First-principles data

zinc telluride in R3m / LDA / energy relative to the wurtzite structure: -5.41 meV/atom
CdSe in Fm-3m / r2SCAN / energy relative to the wurtzite structure: 106.7 meV/atom